First-principles data

AuCrSnTe5 (gold chromium tin telluride) (Pm) | r2SCAN+rVV10 | volume: 29 Å³ per atom
CuSi3 (copper silicide) (Cmcm) | r²SCAN | volume: 17 Å³ per atom